DFT results

Crystal	Space group	System	Theory	Result
rhombohedral Hf$_4$Ga$_2$BC	R3m, rhombohedral	m/n superlattice, m = 1, n = 1	r²SCAN	density 10.78 g/cm³; mean distance to the nearest neighbour 2.460 Å; lattice constant a 3.312 Å; lattice constant c 42.60 Å; mean distance from C to its 6 nearest neighbours 2.280 Å; mean distance from B to its 6 nearest neighbours 2.314 Å
ZnSnTe2	P-3m1	3 + 3 superlattice	r²SCAN	density 6.607 g/cm³; mean distance to the nearest neighbour 2.995 Å; lattice constant a 4.259 Å; lattice constant c 21.08 Å; mean distance from Sn to its 6 nearest neighbours 3.121 Å; mean distance from Zn to its 6 nearest neighbours 2.930 Å
zinc-blende GaBi	-	-	r²SCAN	density 7.220 g/cm³; mean distance to the nearest neighbour 2.751 Å; lattice constant a 6.353 Å; mean distance from Bi to its 4 nearest neighbours 2.751 Å
AlSe	Fm-3m	-	r²SCAN	density 4.377 g/cm³; mean distance to the nearest neighbour 2.719 Å; lattice constant a 5.438 Å; mean distance from Al to its 6 nearest neighbours 2.719 Å